Relaxed structures from a DFT study of the reaction MoCp(CO)2(NO)* → Mo(CO)2(NO)* + (Cp)* on Mo(110) precovered with 9.1 NH per nm²

They can include metastable forms and reference structures, such as a clean host or a free molecule. Learned potentials proposed many of the starting structures, and made any amorphous part.

A slab (H16Mo100N16), relaxed in rev-vdW-DF2 with the first 50 atoms held:
132
Lattice="13.6343 0 0 -4.5448 12.8545 0 0 0 25" pbc="T T F"
Mo 0 0 6
Mo 2.727 0 6
Mo 5.454 0 6
Mo 8.181 0 6
Mo 10.907 0 6
Mo -0.909 2.571 6
Mo 1.818 2.571 6
Mo 4.545 2.571 6
Mo 7.272 2.571 6
Mo 9.998 2.571 6
Mo -1.818 5.142 6
Mo 0.909 5.142 6
Mo 3.636 5.142 6
Mo 6.363 5.142 6
Mo 9.089 5.142 6
Mo -2.727 7.713 6
Mo 0 7.713 6
Mo 2.727 7.713 6
Mo 5.454 7.713 6
Mo 8.181 7.713 6
Mo -3.636 10.284 6
Mo -0.909 10.284 6
Mo 1.818 10.284 6
Mo 4.545 10.284 6
Mo 7.272 10.284 6
Mo 0.909 1.286 8.226
Mo 3.636 1.286 8.226
Mo 6.363 1.286 8.226
Mo 9.089 1.286 8.226
Mo 11.816 1.286 8.226
Mo 0 3.856 8.226
Mo 2.727 3.856 8.226
Mo 5.454 3.856 8.226
Mo 8.181 3.856 8.226
Mo 10.907 3.856 8.226
Mo -0.909 6.427 8.226
Mo 1.818 6.427 8.226
Mo 4.545 6.427 8.226
Mo 7.272 6.427 8.226
Mo 9.999 6.427 8.226
Mo -1.818 8.998 8.226
Mo 0.909 8.998 8.226
Mo 3.636 8.998 8.226
Mo 6.363 8.998 8.226
Mo 9.089 8.998 8.226
Mo -2.727 11.569 8.226
Mo 0 11.569 8.226
Mo 2.727 11.569 8.226
Mo 5.454 11.569 8.226
Mo 8.181 11.569 8.226
Mo 0.026 0.035 10.448
Mo 2.746 0.005 10.421
Mo 5.463 0 10.442
Mo 10.938 0.004 10.441
Mo 1.776 2.572 10.447
Mo 4.5 2.552 10.437
Mo 12.705 2.565 10.436
Mo 8.997 5.13 10.441
Mo -3.552 10.304 10.432
Mo -0.82 10.291 10.444
Mo 8.208 0.005 10.467
Mo 9.974 2.547 10.457
Mo 7.226 2.552 10.451
Mo 0.827 5.136 10.459
Mo 3.548 5.123 10.47
Mo 6.279 5.123 10.46
Mo 11.736 5.117 10.459
Mo -2.725 7.734 10.471
Mo 0 7.717 10.452
Mo 2.715 7.72 10.468
Mo 5.441 7.717 10.456
Mo 8.172 7.735 10.467
Mo 1.904 10.302 10.47
Mo 4.628 10.297 10.459
Mo 7.346 10.318 10.461
Mo 0.998 1.249 12.62
Mo 3.677 1.328 12.582
Mo 9.107 1.288 12.614
Mo 8.374 11.496 12.633
Mo -2.644 11.559 12.582
Mo -0.011 11.638 12.629
Mo 11.852 1.28 12.699
Mo 6.336 1.373 12.651
Mo 2.667 3.89 12.729
Mo 5.35 3.923 12.725
Mo 10.819 3.904 12.682
Mo -1.32 6.382 12.69
Mo 1.386 6.411 12.707
Mo 4.107 6.442 12.703
Mo 6.844 6.412 12.693
Mo 9.562 6.366 12.693
Mo -1.487 9.015 12.68
Mo 6.746 9.046 12.693
Mo 9.477 8.995 12.679
Mo 1.232 9.08 12.706
Mo 4.017 9.087 12.707
Mo 2.746 11.569 12.707
Mo -0.066 3.814 12.772
Mo 8.088 3.851 12.768
Mo 5.566 11.606 12.793
N -0.046 7.734 13.748
N 8.169 7.709 13.742
N 10.88 7.685 13.744
N 2.688 7.77 13.754
N 5.423 7.753 13.757
N 10.43 0.481 13.983
N -0.321 2.071 13.966
N 7.771 2.095 13.957
N -1.438 4.756 13.976
N 1.315 4.766 14.008
N 4.02 4.807 14.005
N 6.726 4.797 14.004
N 9.494 4.75 14.003
N 4.107 10.736 14.014
N 7.02 10.675 13.985
N 1.281 10.761 13.973
H -0.058 7.723 14.779
H 8.199 7.703 14.773
H 10.891 7.686 14.775
H 2.699 7.765 14.785
H 5.425 7.76 14.788
H 10.417 0.482 15.01
H -0.302 2.076 14.992
H 7.75 2.107 14.983
H -1.546 4.772 14.998
H 1.312 4.761 15.035
H 3.986 4.809 15.03
H 6.644 4.793 15.028
H 9.514 4.773 15.029
H 4.084 10.734 15.041
H 7.118 10.708 15.007
H 1.301 10.819 14.997
